DFT results

We ran r2SCAN+SOC on Mg3La in I4/mmm and found that its DOS within ~0.2 eV of E_F is 0.667 states/eV per atom.